Simulation summary

compound, space group, system, theory, result
CdSnSbP, Cc, Si on Sb's site, "the study of a defect (r2SCAN+rVV10, against HSE06's band edges)", "defect's formation energy in mid-gap, under the growth that favours it 1.45 eV"
(151) LaAg2Bi2 surface, Cmcm, -, r2SCAN+rVV10, work function 4.12 eV
Hg2MoO3(SeO3), Pbcm, -, the Bethe-Salpeter equation (on r2SCAN's bands), binding energy of the lowest singlet exciton by the Bethe-Salpeter equation 0.460 eV; height of the first bright exciton above the lowest singlet 20 meV; separation of the lowest singlet from the first that isn't dark 0.000 meV; height of the lowest singlet exciton above the lowest triplet 250.1 meV
YAl3C3, P63/mmc, -, r2SCAN, net magnetic moment 0.00 μB per atom